Calculated properties

Q: What does r2SCAN give for TaLi$_4$O$_5$ [I4/m, no. 87]?
A: The closest Ta–O contact distance is 1.96 angstrom and the closest Li–O contact distance is 2.03 angstrom.

Q: What does r²SCAN+U+rVV10 give for VRa$_2$Br$_6$ [P2$_1$/c, no. 14]?
A: The average Bader volume per Ra atom is 31.1 Å3, the average Bader volume per V atom is 12.2 Å3 and the average Bader volume per Br atom is 37.0 Å3.